DFT results

an O vacancy near the interface of amorphous HfO2 on amorphous InGa3Zn2O8, 6.3 Å into the amorphous InGa3Zn2O8 from interface 1 by TASK (remark: one site in one model; shallow levels aren't counted; a nearby site is lower; a lower state of another sort isn't counted; a lower structure may be missing) → stable charge state at the VBM of amorphous InGa$_{3}$Zn$_{2}$O$_{8}$ 2 e, stable charge q with the Fermi energy at the amorphous InGa$_{3}$Zn$_{2}$O$_{8}$ conduction-band edge 0.00 e
V_O + H near the interface of a-Al$_{2}$O$_{3}$ on a-InGa$_{3}$Zn$_{2}$O$_{8}$, 0.3 Å into the amorphous InGa3Zn2O8 from interface 1 by HISS (remark: one site in one model; shallow levels aren't counted; the passivant doesn't stay bonded at the defect; includes a wider rearrangement of the stack; its depth differs with its charge) → stable charge state at the VBM of amorphous InGa$_{3}$Zn$_{2}$O$_{8}$ 3 e, stable charge q with the Fermi energy at the amorphous InGa$_{3}$Zn$_{2}$O$_{8}$ conduction-band edge 1 e